Computed values

Task: estimate the DFT-r2SCAN result for Rh<sub>6</sub>CoMo<sub>5</sub> (Immm).
Answer: magnetic polarization J 0.13 T and spin polarization P at the Fermi energy 3 %

Q: What does r2SCAN+U+rVV10 give for Cr3SeI6Br (P3m1)?
A: The magnetic polarization J is 0.31 T.

Task: estimate the DFT-r2SCAN result for AuPd<sub>3</sub> (I4/mmm).
Answer: magnetic polarization J 0.15 T and spin polarization P at the Fermi energy -64 %

Task: estimate the r2SCAN+U result for NbNi<sub>4</sub>Cu<sub>3</sub>O<sub>12</sub> (Im-3).
Answer: magnetic polarization J 0.38 T and spin polarization P at the Fermi energy 100 %